DFT results

amorphous InGaZnO4, O atom (of a hydroxyl; neighbours Ga at 1.98 Å (which has 5 O), In at 2.20 Å (6 O), Zn at 2.30 Å (5 O); H at 0.969 Å; 0.97 Å from the defect) at interstitial H (charge +1; as a hydroxyl; nearest metals Zn at 2.5 Å, Ga at 2.5 Å, In at 2.6 Å, Zn at 2.6 Å and In at 2.9 Å), 1 eV broadening, energy scale calibrated to ZnO's measured peak by r2SCAN with a full core hole (remark: not checked against measurements; a learned potential made the glass; includes a lasting rearrangement of the glass) → cross section at the 1st of 2 maxima in the O K-edge NEXAFS spectrum 1.19 Mb, σ_abs at O K-edge peak 2 of 2 0.96 Mb
amorphous indium-zinc oxide (1:1 In:Zn), O atom (neighbours Zn at 1.98 Å (which has 4 O), Zn at 2.00 Å (4 O), In at 2.14 Å (6 O), Zn at 2.16 Å (4 O)), quenched structure 3, no defects, broadening of 1 eV, energy axis shifted so the ZnO peak matches experiment by LAK with a full core hole on r2SCAN geometries (remark: not checked against measurements; a learned potential made the glass) → cross section at the 1st of 3 maxima in the O K-edge NEXAFS spectrum 0.98 Mb, σ_abs at O K-edge peak 2 of 3 0.84 Mb, maximum cross-section of the 3rd of 3 peaks in the O K-edge absorption spectrum 0.63 Mb
amorphous phase of In-Ga-Zn-O with 5:1:6 cation stoichiometry, O atom (neighbours Zn at 1.95 Å (which has 4 O), In at 2.04 Å (5 O), In at 2.09 Å (6 O)), quenched structure 4, no defects, broadening of 1 eV, energy axis shifted so the ZnO peak matches experiment by r2SCAN with half a core hole (remark: not checked against measurements; a learned potential made the glass) → cross section at the 1st of 3 maxima in the O K-edge NEXAFS spectrum 0.79 Mb, σ_abs at O K-edge peak 2 of 3 1.08 Mb, maximum cross-section of the 3rd of 3 peaks in the O K-edge absorption spectrum 0.86 Mb
Ga2O3 (amorphous), O atom (neighbours Ga at 1.77 Å (which has 4 O), Ga at 1.94 Å (3 O), Ga at 1.95 Å (6 O); 3.23 Å from the defect) at an O vacancy (charge 0; the missing O was bonded to 3 Ga; nearest metals Ga at 1.7 Å, Ga at 1.9 Å, Ga at 3.1 Å, Ga at 3.2 Å and Ga at 3.7 Å), convolved with a 1 eV broadening function, energies calibrated on the observed peak of ZnO by r2SCAN with a full core hole (remark: not checked against measurements; a learned potential made the glass; includes a lasting rearrangement of the glass) → cross section at the 1st of 3 maxima in the O K-edge NEXAFS spectrum 0.88 Mb, σ_abs at O K-edge peak 2 of 3 1.14 Mb, maximum cross-section of the 3rd of 3 peaks in the O K-edge absorption spectrum 0.42 Mb